First-principles data

At the r²SCAN level, InAlSb2 [P-4m2] (-1% biaxial strain in the (001) plane) shows a lattice strain perpendicular to the (001) planes of 0.987 %.
According to r²SCAN, In5As4Sb [R3m] (+0.75% uniaxial strain along [11-20]) has a lowest zone-centre optic mode frequency (negative when imaginary) of 28.61 1/cm.
According to r²SCAN, MnPtCu2 [I4/mmm] (+1.5% uniaxial strain along [110]) has a magnetization M of 1.1 μB per atom.
According to rMS-RPBEl, Hf2WCu [P4/mmm] (on the lattice of Ti2WCu) has an electronic density of states near the Fermi level (within about 0.2 eV) of 0.759 states/eV per atom and an average Fermi velocity of 4.633 10⁵ m/s.
At the PBEsol level, HfZr4Cu [P4/mmm] shows a lowest zone-centre optic mode frequency (negative when imaginary) of 59.71 1/cm.
According to PBEsol, MgSe2 [Pnnm] (on the lattice of MgTe2) (remark: without LO-TO splitting) has a top zone-centre optical mode of 235 1/cm.
At the PBEsol+D3(BJ) level, ZnAlAsSe [R3m] shows a single-crystal elastic constant C13 of 40.38 GPa, a single-crystal elastic constant C33 of 127.9 GPa, a single-crystal elastic constant C44 of 28.10 GPa, a ν_H of 0.300, a polycrystalline P-wave velocity of 4.974 km/s and a polycrystalline shear wave velocity of 2.659 km/s.
At the SOGGA level, stannite-type Cu2CdSnSe4 (+4.5% uniaxial strain along [001]) shows an elastic strain energy of 5.462 meV/atom and a uniaxial stress (+ tensile, − compressive) of 1.746 GPa.
According to HSE12s, SrMg3Ga [Cmcm] has a volume of 27 Å^3/atom.
At the PET-OMAD-S+D3(BJ) (machine-learned potential) level, NaTlCaS2 [C2/m] shows an isotropic shear modulus μ (Hill approximation) of 17.03 GPa, an E_Hill of 45.12 GPa, a ν_H of 0.325, a polycrystalline P-wave velocity of 3.767 km/s, a polycrystalline shear wave velocity of 1.919 km/s and an elastic Debye temperature θ_D of 222.5 K.
According to PBEsol, MgZnS2 [P3m1] (remark: without LO-TO splitting) has a top zone-centre optical mode of 362 1/cm.
According to PBEsol, MnOsSi4 [P4/mmm] has a bulk modulus K of 194 GPa.